Ir2TiAl in I4/mmm | r2SCAN | density 13.33 g/cm³ | cohesive energy 6.64 eV/atom | states at Fermi level 0.581 per eV per atom
KSr₉Cu₉P₉ in R3m, no. 160 | r2SCAN+rVV10 (remark: the magnetic order is undecided) | net magnetic moment 0.01 μB/atom
TlIn₂(BO₃)₃ in P3̄c1, no. 165 | evGW0 from r2SCAN | least direct gap by evGW0 5.08 eV
CaFeSnSb₂(PO₄)₆ in R3, no. 146 | r2SCAN+U | shear modulus 45 GPa | Young's modulus 111 GPa
Ag₂PbO₂ in C2/c, no. 15 | r2SCAN | binding energy of a hydrogen-like donor 62.2 meV | orbital radius of a hydrogen-like donor 10.0 Å | static permittivity that screens a point charge 11.7
Zr₄Ti₅N₁₀ in P1̄, no. 2 | r2SCAN | volume 11.0 Å³/atom
SrC₂ in P3₁21, no. 152 | r2SCAN | shear modulus 14 GPa | Young's modulus 37 GPa
Li₂V₄O₁₁(110) in P1̄, no. 2 | r2SCAN+U+rVV10 | surface energy 0.31 J/m2
Ni₂Ge in P4/nmm, no. 129 | r2SCAN | volume 12.1 Å³/atom
Ir₂Mo₃O₁₂ in Pbcn, no. 60 | r2SCAN+U | net magnetic moment 0.00 μB/atom
BeGa₂O₄ in Pnma, no. 62 | HSE06 | calculated least direct gap 5.40 eV | calculated band gap with spin-orbit coupling 5.40 eV | density 5.60 g/cm³ | energy above competing phases 11 meV/atom
Mg₁₃Al₂O₁₆(101̄7) in R3̄m, no. 166 | r2SCAN | surface energy 1.81 J/m2